Q: What does DFT (PBEsol) give for CaMg2NiSe4 (space group Fmmm) (remark: doubtful: it relaxed to a cell whose proportions differ from the given one's by over 8%)?
A: The average volume per atom is 20.3 Å3/atom.

Task: estimate the DFT (PBEsol) result for LuCu<sub>2</sub>Si (space group Cmcm) (+2% biaxial strain parallel to (100)).
Answer: average volume per atom 15.6 Å3/atom

Task: estimate the DFT (r2SCAN) result for MgSc3Se (space group Cmmm).
Answer: average volume per atom 24.9 Å3/atom

Q: What does PBEsol+SOC give for Ti<sub>2</sub>PtAl<sub>3</sub> (space group R-3m)?
A: The average volume per atom is 15.4 Å3/atom.